{"compound": "Bi4Ni4O11", "space_group": "Pnma, orthorhombic", "method": "r2SCAN+U", "formation energy from the elements [eV atom⁻¹]": -1.2}
{"compound": "BaMgPbSb", "space_group": "P-3m1, trigonal", "method": "optB86b-vdW", "formation energy from the elements [eV atom⁻¹]": -0.7}
{"compound": "Ta2Ge", "space_group": "P-62m", "method": "r2SCAN", "formation energy from the elements [eV atom⁻¹]": -0.3}
{"compound": "Al5Se8", "space_group": "P-4, tetragonal", "method": "r2SCAN+rVV10", "formation energy from the elements [eV atom⁻¹]": -0.9}
{"compound": "AlB2 (aluminum diboride)", "space_group": "Cmcm, orthorhombic", "method": "r2SCAN", "formation energy from the elements [eV atom⁻¹]": 0.0, "measured": "AlB2 (hexagonal, P6/mmm): formation enthalpy -67 kJ/mol"}
{"compound": "scheelite-type NaSmW2O8", "space_group": "I-4, tetragonal", "method": "r2SCAN", "formation energy from the elements [eV atom⁻¹]": -2.7}
{"compound": "Dy2Ir3Al", "space_group": "R-3m, rhombohedral", "method": "r2SCAN", "formation energy from the elements [eV atom⁻¹]": -1.0}
{"compound": "Ba4GaAl5WO16", "space_group": "I-4m2, tetragonal", "method": "r2SCAN", "formation energy from the elements [eV atom⁻¹]": -3.1}